| crystal | space group | functional | result |
|---|---|---|---|
| CuMn7O12 | Im-3 | r2SCAN meta-GGA | cell volume per atom 9.7 A^3/atom |
| Al2 Co1 Ni1 | Fm-3m, cubic | DFT (PBE) | cell volume per atom 11.9 A^3/atom |
| MnCo2 | I4/mmm | DFT (PBE) | cell volume per atom 11.1 A^3/atom |
| Ga2 Ni2 S5 | P-3m1, trigonal | r2SCAN meta-GGA | max. atomic moment 1.33 μ_B; spontaneous magnetization 0.00 T; energy change from FM to the most stable non-FM ordering -185 meV per magnetic atom |
| MgAlCrO4 | P4122 | r2SCAN+U | max. atomic moment 2.42 μ_B; spontaneous magnetization 0.00 T; energy change from FM to the most stable non-FM ordering -27 meV per magnetic atom |
| Fe4 Ga6 Mn2 Ti1 | Immm, orthorhombic | r2SCAN meta-GGA | theoretical bandgap energy 0.00 eV |
| Ga3 Li3 Mn2 O8 | Pm, monoclinic | r2SCAN+U | cell volume per atom 11.3 A^3/atom |
| (SCl3)(AsF6) | P63 | r2SCAN+D4 | theoretical bandgap energy 4.09 eV |
| Rh5 Ru3 | Cmmm, orthorhombic | DFT (PBE) | net magnetic moment μ 0.00 μB/atom |
| lutetium oxyiodide (LuOI) | Pnma, orthorhombic | r2SCAN+rVV10 | enthalpy of formation -2.69 eV/atom |
| F4 Na1 Ti1 | Pbcn, orthorhombic | r2SCAN+U | enthalpy of formation -3.50 eV/atom |
| Mn1 Sb1 Ti1 | P4/nmm, tetragonal | a learned potential, on a structure that the potential relaxed and DFT didn't | V_MLIP (MLIP-relaxed geometry, not DFT-relaxed) 17.48 A^3/atom; E_f (MLIP energy and geometry, not DFT-relaxed) -0.350 eV/atom; MLIP energy above competing phases (MLIP-relaxed structure, no DFT relaxation) 26 meV per atom |
| Br1 I1 Te8 | P1, triclinic | rev-vdW-DF2 | cell volume per atom 34.3 A^3/atom |
| K1 Na1 Pd1 Te2 | Imm2, orthorhombic | HSE06 hybrid DFT | theoretical smallest valence-to-conduction band separation at the same k-point 1.71 eV |
| Cs2 F6 Ga1 Tl1 | Fm-3m, cubic | r2SCAN meta-GGA | cell volume per atom 19.3 A^3/atom |
| Br1 Gd1 I1 | P-3m1, trigonal | r2SCAN+rVV10 | enthalpy of formation -1.74 eV/atom |